Computed values

Q: What does optB88-vdW//rev-vdW-DF2 give for Ir(acac)(CO)2 adsorbed on Ir(111) precovered with 15.5 Zn per nm² (1.61 nm² cell, acac: acetylacetonate) (remark: the same calculation in rev-vdW-DF2 missed its lab check on clean surfaces)?
A: The adsorption energy (negative values indicate binding) is -1.09 eV.